DFT results

| Formula | Space group | Case | Functional | Remark | Result |
|---|---|---|---|---|---|
| ZnInGaO4 | R3m | Pb on Zn's site, in the growth that favours it most, with chemical potentials relative to the elements of 0 eV for Pb and -0.79 eV for Zn | r2SCAN with HSE06 band edges | not checked against measurements | defect formation energy at the valence band maximum (q = +2) -2.58 eV; defect formation energy at the valence band maximum (q = +1) -0.67 eV; defect formation energy at the valence band maximum (q = 0) 1.53 eV; defect formation energy with EF halfway between the VBM and CBM 0.45 eV |
| amorphous Si44N62H26 (a model of SiN:H at 20 at.% H concentration) | - | reaction Si-H + NH3 → Si-NH2 + H2 of one molecule with one Si-H bond, cleavage of one typical 1.46 Å bond between the attacked Si (bonded to 1 H, 3 N) and H (bonded to 1 Si) | r2SCAN+rVV10 | the glass is a bond-switching model | zero-point shift in the energy of the molecular precursor state at the bond (free gas and empty glass as reference) 0.07 eV; ΔZPE‡ relative to the separated gas molecule and glass host -0.06 eV; reaction zero-point correction ΔZPE (vs. free gas and empty glass, by-product outgassed) -0.18 eV |
| an isolated pair of neutral B and In atoms | - | lowest electronic state found, head-on collision, by centre-of-mass energy | scalar-relativistic ωB97M-V | not checked against measurements | internuclear separation at closest approach for E = 1000 eV 0.3954 Å; internuclear separation at closest approach for E = 3000 eV 0.251 Å |
| amorphous SiO2 film surface with an areal OH density of 4.1/nm² | - | reaction O-H* + CoCp2 → O-Co(C5H5)* + CpH (CoCp2 = bis(cyclopentadienyl)cobalt) at a full inhibitor layer of acetic acid (bound by AcOH + OH* → C2H3O2* + H2O; 3.4 per nm²), slab cell with a surface area of 1.45 nm² | rev-vdW-DF2//r2SCAN+rVV10 | not checked against measurements; one patch of a glass that a learned potential made; the slab has a lower form | reaction energy with the products still adsorbed, referenced to the separated reactants 0.79 eV; ΔE, separated reactants → separated products 1.04 eV |
| reaction cyclo[CH(Si)CHCHCHCH]* → (Cp)* + Si* on Si-terminated PtSi(011) (axes b < a < c) | - | - | harmonic transition-state theory on r2SCAN+rVV10//rev-vdW-DF2 | the same calculation in rev-vdW-DF2 missed its lab check on barriers | log10(kf/s⁻¹) at 200 °C 5.3; log10(kf/s⁻¹) at 300 °C 6.9; log10(kf/s⁻¹) at 400 °C 8.0; log10 kb (s⁻¹ per site, unit coverages) at 300 °C 7.7 |
| bare Mo(110) | - | inhibitor layer of trichloro(propyl)silane (bound by Si(nPr)Cl3 → SiC3H7* + 3 Cl*), 1.54 nm² cell, 0.7 molecules per nm² | r2SCAN+rVV10 | the first product reacted further | electron work function 4.30 eV |
| elemental silicon (Si) | Fd-3m, no. 227 | ordered alloy with Ge substituting for 1 of 32 Si atoms, I-43m Si31Ge cell, zero net charge, [111] tensile loading, transverse and shear stresses relaxed | DFT (r2SCAN) | - | lateral strain ε_lat normal to the plane containing the load axis and [1-10] at 1% longitudinal tensile strain -0.2 %; lateral strain ε_lat normal to the plane containing the load axis and [1-10] at 2.5% longitudinal tensile strain -0.4 %; lateral strain ε_lat normal to the plane containing the load axis and [1-10] at 5% longitudinal tensile strain -0.7 %; lateral strain ε_lat normal to the plane containing the load axis and [1-10] at 7.5% longitudinal tensile strain -1.0 %; lateral strain ε_lat normal to the plane containing the load axis and [1-10] at 10% longitudinal tensile strain -1.2 %; lateral strain ε_lat normal to the plane containing the load axis and [1-10] at 12.5% longitudinal tensile strain -1.4 % |
| β-Si3N4(0001) with 6.0 Cl and 6.0 NH per nm² | - | recoil ejection of Cl from the surface, kick along the outward normal to the Cl atom, which has 1 Cl-Si bond to the surface and is outermost, 1.50 nm² cell at 0 K | DFT (r2SCAN) | not checked against measurements | single-point removal energy of neutral Cl with no geometry optimization 4.84 eV |